Calculated properties

The (023) surface of Ti3AlN in Cmcm was studied in r²SCAN, where its surface energy γ equals 2.25 J m⁻².
The (20-27) facet of Nb4As3N in P63/mmc was studied in r²SCAN, where its surface energy γ equals 1.85 J m⁻².
The (10-10) facet of SeO2 in P63/m was studied in r2SCAN+rVV10, where its surface energy γ equals 0.36 J m⁻².
Within r²SCAN, the (001) facet of V2Mn5Co2Ga3 in Immm is found to have a surface energy γ of 1.83 J m⁻².
Within r2SCAN+rVV10, the (11-1) facet of Tl2Sn2TeS4 in C2/c is found to have a surface energy γ of 0.34 J m⁻².
The (110) facet of Hf2Zr2CuAu in P4/mmm was studied in r²SCAN, where its surface energy γ equals 1.94 J m⁻².
Within r²SCAN, the (011) surface of LiHgTiNbO6 in Pc is found to have a surface energy γ of 0.90 J m⁻².
The (20-21) facet of Y4Be4Al3Si in P-6m2 was studied in r²SCAN, where its surface energy γ equals 1.35 J m⁻².
The (101) facet of chalcopyrite CdSnAs2 in I-42d was studied in r2SCAN+rVV10, where its surface energy γ equals 0.79 J m⁻².
Within r²SCAN, the (0001) facet of Al6C5 in R-3c (remark: perhaps lowered by a distortion) is found to have a surface energy γ of 0.48 J m⁻².
The (110) facet of Tl2SnI6 in Fm-3m was studied in r²SCAN (remark: perhaps lowered by a distortion), where its surface energy γ equals 0.03 J m⁻².
Within r2SCAN+rVV10, the (310) facet of TiOSe in I4/m is found to have a surface energy γ of 0.51 J m⁻².